Computed values

We ran PBE on V3TaNb2C6 [P-6, no. 174] (remark: doubtful: it includes the strain energy of another functional's geometry) and found that its ΔE_mix vs. P-6 VTaC2 and P-6 VNbC2 is 5.871 meV per atom.